Calculated properties

With PBE, we obtain for zincblende aluminum arsenide in F-43m, no. 216 (-3% axial strain along [111] at fixed cross-section) a static relative permittivity of 11.3. In experiments on unstrained AlAs (zincblende, F-43m), the static permittivity is 10.1 (300 K).